* MoHgO₄ in C2/c: r²SCAN most intense Raman peak 932 1/cm, percentage of the total Raman spectral area in the strongest line 25, differential Raman cross section per unit volume of the strongest line 930 ×10⁻⁹ per cm per sr, total Raman scattering efficiency 3800 ×10⁻⁹ per cm per sr, average electronic dielectric constant 4.95
* Sn₂PdFeNb₂ in I-42d: r²SCAN most intense Raman peak 197 1/cm, percentage of the total Raman spectral area in the strongest line 24, differential Raman cross section per unit volume of the strongest line 8800 ×10⁻⁹ per cm per sr, total Raman scattering efficiency 37000 ×10⁻⁹ per cm per sr, average electronic dielectric constant 24.53